DFT results

According to DFT-LDA, a (0001)-cut slab of Sn3In (thickness t ≈ 11 Å) (remark: doubtful) has a near-Fermi-level density of states (DOS, window half-width ≈ 0.2 eV) of 0.464 states/eV per atom.

According to GGA-PBEsol, the CaGeO3 perovskite (100) surface (Pnma, #62) (thickness t = 8.0 Å) has an ionisation energy of 6.38 eV.

According to GGA-PBEsol, a gallium substitutional on germanium (Ga(Ge)) in V4GeSiN2 (P-6m2, #187) (1 of 4 replaced) has a near-Fermi-level density of states (DOS, window half-width ≈ 0.4 eV) of 0.756 states/eV per atom.

At the HSE06+D3(BJ) level, a bismuth substitutional on selenium (BiSe) (next to 3 Zr) in ZrHfS2Se2 (P2/m, #10) (1 of 8 replaced) shows a computed E_gap (HOMO-LUMO) of 0.000 eV.

At the PET-MAD-S 1.6 (machine-learned potential) level, neutral scandium on the tin site (ScSn) (next to 4 Sc and 8 Sn) in Sn6ScLa (P4/mmm, #123) (32 atoms per supercell, pure elements as reference) shows a formation enthalpy of -1.66 eV.

According to r2SCAN+D3(BJ), a sheet of Ge3As2P (C2/m) (1 layer) (remark: doubtful) has an effective mass of electrons of 0.26 m0.

At the PBEsol+DMFT level, a nickel substitutional on copper (NiCu) (site 4 of 4) in CuCo (P3m1, #156) (dopant: Ni, 25%) shows a maximum PM-phase persistent d-shell moment of 0.844 μB and a maximum equal-time d-shell moment of 1.630 μB.

According to GGA-PBEsol, Co substituting for Fe in FeAsO4 (P-1) (1 in 10) (remark: doubtful) has a computed largest spacing between adjacent energy levels near the Fermi level of 0.276 eV.